Computed values

crystal	system	theory	remark	segregation energy from a substitutional site in bulk Mo (negative if bound) (most stable site) [eV]
S at the Σ11 (332)[11̄0] STGB in bcc Mo	one solute atom per 0.93 nm²	PBEsol	the same calculation in r2SCAN missed its lab check	-1.93